Calculated properties

| Crystal | Space group | Case | Functional | Remark | Result |
|---|---|---|---|---|---|
| ordered Hf0.5Zr0.5O2 | No. 7 | N atom occupying an O lattice site (N_O), on the O sublattice with 2 Hf and 2 Zr neighbours, average bond length 2.19 Å, total magnetization 0 μB for q = +5 and 1 μB for q = +4, in a metastable structure at q = +5 | DD-r²SCAN | it has rearranged away from the named sites; one charge is never the lowest (negative U); an unsure charge correction; a lower structure may be missing; the host itself traps this carrier about as well | transition level ε(5+/4+) measured from the VBM 0.50 eV; transition level ε(5+/4+) measured down from the CBM 5.83 eV |
| Al substituting for Co at the coincidence interface of Si-terminated CoSi2(111) with N-terminated wurtzite AlN(000-1) | - | solute coverage 1 atom per 1.10 nm², 9:13 coincidence cell, 13.9° rotation, AlN strained 0.7% and 0.7% | r2SCAN meta-GGA | not checked against measurements; an idealized interface, with no sites tried inside the AlN | ΔE_seg for the lowest-energy segregation site, bulk CoSi2 substitutional reference (negative = attractive) -2.09 eV |
| layer of N adatoms on Mo(111) | - | 9.7 N/nm² | r²SCAN+rVV10 on rescaled rev-vdW-DF2 geometries | the same calculation in rev-vdW-DF2 missed its lab check on pure metals; the layer reconstructs the surface, and other reconstructions may be lower | integral adsorption energy per N atom relative to gaseous NH3 − 3/2 H2, negative if exothermic -0.48 eV |
| c-boron nitride | - | Cu-on-B substitution, M_tot = 3 μ_B at q = +1, M_tot = 2 μ_B at q = 0 | HISS | such values missed their lab check | luminescence band width at 0 K for capture of an electron by the defect with charge +1 0.49 eV |
| amorphous oxide of Ga and Zn in the atomic ratio 1:2 | - | O atom (neighbours Zn at 1.86 Å (which has 4 O), Zn at 1.88 Å (4 O), Zn at 1.91 Å (4 O)), defect-free quenched configuration #6 | r²SCAN ΔSCF | not checked against measurements; a learned potential made the glass | O 1s core-level binding energy shift relative to the O average in the defect-free film -0.77 eV |
| SiH2I2 on Ni/Si-terminated NiSi(111) with preadsorbed Cp (1.9 nm⁻²) | - | supercell area of 1.54 nm² | optB88-vdW//rev-vdW-DF2 | the same calculation in rev-vdW-DF2 missed its lab check on clean surfaces; an adsorbed state may be short-lived; the clean surface's cell may differ in width; it binds differently on the clean surface | ΔΔE_ads vs. clean surface (positive = weaker binding) -0.03 eV |
| amorphous oxide of In and Zn in the atomic ratio 5:1 | - | O atom (bonded to 3 In and 1 Zn; 3.82 Å from the defect) at two interstitial H from a split H2 (charge 0; as one H on metal and a hydroxyl; the metals nearest to either H are In at 1.8 Å, Zn at 2.3 Å, Zn at 2.4 Å, In at 2.8 Å and In at 2.8 Å) | LAK on r²SCAN geometries | such values missed their lab check; a learned potential made the glass | oxygen-17 quadrupolar coupling C_Q -2.64 MHz |
| O_i near the a-Al2O3/a-InGa3Zn2O8 interface | - | on the a-InGa3Zn2O8 side, 6.9 Å from interface 2, bonds: 2 O at charge +2, 1 Ga and 2 In at charge -2 | TASK | one site in one model; a metastable level in HSE06; includes a wider rearrangement of the stack; the defect moves or rebonds away from this site; its depth differs with its charge; the same calculation in HSE06 missed its lab check | ε(+1/-2) − E_VBM, a-InGa3Zn2O8 0.56 eV |
| formation of NH2* and H* from NH3* on the Ir(111) slab with Cp preadsorbed at a surface density of 1.9 nm⁻² | - | supercell area of 1.61 nm² | harmonic transition-state theory on rev-vdW-DF2 | this method missed its lab check on clean surfaces' barriers; the layer rearranges into a lower form than its reference; the layer has a lower arrangement that the search missed | 300 °C reverse rate constant per site at unit coverages, log10(k/s⁻¹) 6.2 |
| GaN capped with SiO2 on its polar surfaces | - | Ga atom (bonded to 1 F at 1.77 Å and 3 N at 1.93 to 1.96 Å; bonded to the added F; 0.8 Å into the GaN from the interface at the Ga face (0001) of GaN) at an O vacancy with added 2 F (charge 0; 0.9 Å into the amorphous SiO2 from the interface at the Ga face (0001) of GaN) in a stack | HSE06 ΔSCF | atoms' shifts narrowly missed their lab check; one small model of the interface | Ga 2p core-level shift relative to the mean binding energy inside defect-free GaN 0.00 eV |
| interface model of monoclinic HfO2(001) on a-SiO2 | - | Hf atom (bonded to 5 O at 1.92 to 2.18 Å; 2.2 Å from the defect's centre; 1.2 Å into the monoclinic HfO2 from the interface) at an O vacancy (charge +2; 0.7 Å into the monoclinic HfO2 from the interface) in a stack | HSE06 ΔSCF | atoms' shifts narrowly missed their lab check; one small model of the interface; the frozen core made Hf's shifts 21% too large in test molecules | ΔE_B(Hf 4f) relative to the average inside defect-free monoclinic HfO2 1.25 eV |
| sinoite (disilicon dinitride oxide) | - | complex formed by a B atom occupying a Si lattice site and a P atom occupying a Si lattice site (B_Si–P_Si), charge +1, spin 1/2, about C1 symmetry, nucleus: N with 1 B at 1.66 Å and 2 Si at 1.81 to 1.82 Å, with the most spin | r²SCAN on HSE06 geometries | not fully relaxed | ¹⁴N nuclear quadrupole coupling constant 3.24 MHz; local spin population from Voronoi analysis 0.724 electrons |
| scandium trialuminide | No. 221 | Si on Sc's site at the antiphase boundary on (111), displacement vector 1/2[1-10], relative to its bulk site | PBEsol on rescaled r²SCAN geometries (VASP) | not checked against measurements; the reference site may not be converged | E_seg (1.2 Å from the fault midplane, coordinated by 11 Al + 1 Sc) -0.936 eV; segregation energy at a site with 12 aluminum neighbours, 3.5 Å from the fault centre -0.255 eV |
| rhombohedral LaAlO3 | R-3c, No. 167 | Bi on the Al site, net spin 1 μB at charge +1 and 0 μB at charge 0 | DD-r²SCAN | one charge is never the lowest (negative U); such values missed their lab check | vertical emission energy for radiative electron capture at charge state +1 1.62 eV; E_abs for electron photoemission to the conduction band from q = 0 (vertical) 4.16 eV; vertical luminescence energy for valence-band hole capture, initial defect charge 0 2.09 eV; vertical excitation energy from the VBM to the defect level, initial charge state +1 4.63 eV |
| (101)-oriented alpha-cristobalite SiO2 with 4.9 Q3 Si-OH surface sites per nm² | - | band of the bend of OH bonded to Si and Sn (one mode per cell) at the reacting site before the step Sn-O-H* + HfCl4 → Sn-O-HfCl3* + HCl (earlier: SnCl4 binds at O-H and loses Cl as HCl, then H2O replaces the grafted group's Cl with OH, releasing HCl (three times)), 1.6 nm² surface cell | r²SCAN+rVV10 | - | weight of the assigned motion in the band 54 % |
| fluorine-terminated silicon (110) with one Si-F bond per top-layer atom | - | etch step (*Si)(*SiF)2SiF + F2(g) → (*Si)(*SiF)SiF2 + *SiF2 (F2 breaking the Si-Si chain bond), cell area 1.25 nm² | rev-vdW-DF2//r²SCAN+rVV10 | r2SCAN+rVV10 missed its lab check on barriers; a lower path may exist; for an etchant aimed at that atom, though a free one may go elsewhere | activation energy from the adsorbed state 0.08 eV; transition-state energy relative to the separated reactants -0.03 eV; largest energy rise from any state to a later one on the reaction profile (overall barrier) 0.08 eV |
| ordered AlSb0.75As0.25 | No. 215 | K interstitial (K_i), ordered phase of the alloy, optimal growth conditions for incorporation, K chemical potential -0.99 eV relative to its elemental reference | r²SCAN+rVV10 with HSE06 band edges + a hydrogenic model with r²SCAN's band mass | a lower state may be missing; not checked against measurements | defect formation energy ΔH_D,q (q = 0, E_F = E_V) 2.79 eV |
| monoclinic hafnium dioxide | No. 14 | complex formed by a La atom occupying a Hf lattice site and a Zr atom occupying a Hf lattice site (La_Hf–Zr_Hf), charge +2, spin 3/2, about C1 symmetry, nucleus: O with 2 Hf at 2.05 to 2.11 Å, 1 O at 2.10 Å and 1 La at 2.34 Å, 6.03 Å from the atom with the most spin | r²SCAN on HSE06 geometries | - | ¹⁷O C_Q -7.38 MHz; local spin population from Voronoi analysis 0.460 electrons |
| ordered Ga0.75Al0.25P | No. 215 | vanadium atom occupying a Ga lattice site, ordered alloy | r2SCAN meta-GGA | - | V–P nearest-neighbour bond length for charge +1 2.34 angstrom; V displacement from the ideal lattice site, charge state +1 0.01 angstrom; V–P nearest-neighbour bond length for charge 0 2.38 angstrom; V displacement from the ideal lattice site, charge state 0 0.01 angstrom; V–P nearest-neighbour bond length for charge -1 2.40 angstrom; V displacement from the ideal lattice site, charge state -1 0.13 angstrom |
| the reaction ZrCl4(g) + 4 SiH2Cl2(g) → ZrSi2(s) + 2 SiCl2(g) + 8 HCl(g) | - | - | rev-vdW-DF2 | this method missed its lab check, putting depositions too far uphill | ZPE-uncorrected reaction energy (electronic energies only) 9.03 eV; Gibbs free energy of reaction at 200 °C and 1 bar partial pressure of each gas 5.75 eV; Gibbs free energy of reaction at 300 °C and 1 bar partial pressure of each gas 5.12 eV; Gibbs free energy of reaction at 400 °C and 1 bar partial pressure of each gas 4.48 eV |
| CuI* → Cu* + I* on θ-CuAl2(001) (Al-terminated) with 6.2 C2H5/nm² preadsorbed | - | supercell area of 1.46 nm² | harmonic transition-state theory on optB88-vdW//rev-vdW-DF2 | the same calculation in rev-vdW-DF2 missed its lab check on clean surfaces' barriers; the layer has a lower arrangement that the search missed; the barrier may be too high, as the path starts above the reactants' lowest state; the saddle has no imaginary mode on a rigid slab; the surface itself rearranges | base-10 logarithm of the reaction probability per incident gas molecule at 300 °C, if not blocked by the layer 0.0 |
| monoclinic ZrO2 | P21/c | Si on Zr's site next to a vacancy of O, charge -1, spin 1/2, on the O site with 3 Zr at a mean 2.09 Å, about C1 symmetry, nucleus: Si with 2 O at 1.69 to 1.72 Å and 1 Zr at 2.77 Å, part of the defect and with the most spin | DD-PBE0 on HSE06 geometries | - | local spin population from Voronoi analysis 0.481 electrons |
| 2-atom In cluster on TiN(111) terminated by a complete F layer at the positions of the next N layer | - | putative global minimum, unreacted with the surface | GGA-PBEsol | the same calculation in r2SCAN+rVV10 missed its lab check; an idealized termination | energy gain per atom on clustering of isolated adatoms (positive if clustering is favorable) 0.07 eV; energy required to detach a single atom from the cluster onto the bare surface as an isolated adatom 0.15 eV; binding energy per atom relative to free atoms (positive = bound) 0.99 eV |
| In-Ga-Zn oxide (amorphous, 2:3:1 metal atomic ratio) | - | O atom (neighbours Ga at 1.86 Å (which has 4 O), Ga at 1.95 Å (5 O), In at 2.13 Å (4 O); 3.25 Å from the defect) at an O vacancy holding one H (charge 0; as H on metal; the missing O was bonded to 2 In and 2 Ga; nearest metals Ga at 2.0 Å, Ga at 2.0 Å, In at 2.5 Å, In at 2.5 Å and In at 3.5 Å) | HSE06 on r²SCAN geometries | not checked against measurements; a learned potential made the glass; this form is never the stable one in HSE06 | A_iso(¹⁷O) -54.1 MHz; oxygen-17 principal hyperfine parameter A of smallest magnitude -44.7 MHz; intermediate-magnitude principal component of the oxygen-17 hyperfine interaction -45.3 MHz; largest-magnitude ¹⁷O A-tensor principal component -72.2 MHz |